* La2GaN3 in C2/c: DFT-HSE06 calculated lowest direct bandgap 2.79 eV, bandgap calculated with spin–orbit coupling (SOC) 2.63 eV
* V2WS4(101) in P-1: DFT-r2SCAN (remark: on (101), next to S and W) r2SCAN activation energy for H2 dissociation from the gas phase 0.93 eV, H2 dissociation barrier relative to the adsorbed molecule at the r2SCAN level 1.07 eV, TS energy for H2 bond scission calculated with the r2SCAN meta-GGA 0.93 eV, r²SCAN co-adsorption energy of adjacent H2 fragments 0.40 eV
* Ru3B2 in P-62m, (11-20) surface: DFT-r2SCAN surface energy σ 2.83 J m-2
* Ni2FeSbO6 in R3: DFT-HSE06 formation energy -1.53 eV/atom
* KNiMnSbO6 in P6_322: r²SCAN+U (remark: the magnetic order is undecided) net magnetization 0.00 Bohr magnetons per atom
* Ti2TaFe6AlSi2 in Immm: DFT-HSE06 calculated band gap 1.88 eV
* VO(110) in Cmcm, on: cation, u: V 3: r²SCAN+U with 3 eV on V adsorption energy E_ads of CO on a surface metal or metalloid cation -1.15 eV
* Mg2Al2GeTe3 in P2_1: derived from a search for surface states (r²SCAN) (remark: may differ on a face or cut of like energy) semi-local surface gap normalised to the bulk value, E_g,surf/E_g,bulk 100 %
* Co2Mn4O11 in P-1, element: O, u: Mn 0.7: r²SCAN+U with 0.7 eV on Mn surface V_O formation energy 1.72 eV
* CsTi4Ru4Os6Al4As2 in I4/mmm: DFT-r2SCAN bulk modulus K 101 GPa
* Lu3YO6 in Ia-3: DFT-r2SCAN bulk modulus K 161 GPa
* Y3Ni3Ir(14-50) in R-3, NSP calculation: DFT-r2SCAN surface energy σ 1.30 J m-2
* LiTlBa2Mg4Cr2O8(PO4)4 in R3: DFT-HSE06 calculated band gap 4.08 eV
* Fe3AlSb in I4/m: DFT-r2SCAN net magnetization 1.49 Bohr magnetons per atom
* HgZnBe2Te4(001) in I-4: DFT-r2SCAN surface energy σ 0.43 J m-2
* Cu2InGaS4 in I-4: r²SCAN+rVV10 elastic shear modulus 32 GPa, Young's modulus (Y) 84 GPa
* CuAs(10-10) in P6_3/mmc: RPBE S adsorption energy (RPBE) 0.47 eV
* Cs4AsF3(151) in Cmcm: r²SCAN+rVV10 surface energy σ 0.22 J m-2
* PbCe2ThGe4O16 in C222: DFT-r2SCAN formation energy -2.43 eV/atom
* LiNbIrAl in F-43m: r²SCAN+rVV10 V/N 14.4 Å³ per atom
* TiSn2O6 in Pnn2, O vacancy: the study of a defect (r²SCAN, against HSE06's band edges, with one trapped carrier's self-interaction removed) O vacancy formation energy under O-poor conditions with the Fermi level at mid-gap -0.28 eV
* CsGaS2-mC16(130) in C2/c: DFT-r2SCAN surface energy σ 0.19 J m-2
* AgCuGa2O4 in P-6m2: DFT-r2SCAN V/N 11.5 Å³ per atom
* Mn3AlB4 in Pmmm: DFT-r2SCAN net magnetization 0.00 Bohr magnetons per atom
* Be2Al3As3Te2 in R3m, (11-20) surface: RPBE N adsorption energy (RPBE) 0.81 eV
* Sc3HfSn8 in C222: DFT-r2SCAN formation energy -0.38 eV/atom
* Ba6Ge14OsSi9O54 in Pm: DFT-HSE06 bandgap calculated with spin–orbit coupling (SOC) 2.87 eV
* KTaMo2Se6 in P-62m: r²SCAN+rVV10 formation energy -0.97 eV/atom
* YSn2Ge in Cmcm: DFT-r2SCAN formation energy -0.48 eV/atom
* Sn2O in Ibam, (310) surface: DFT-r2SCAN surface energy σ 0.32 J m-2
* AlV(P2O7)2 in P-1: r²SCAN+rVV10 net magnetization 0.00 Bohr magnetons per atom
* Hf10TaNbSi20As4 in P-1: DFT-r2SCAN formation energy -0.60 eV/atom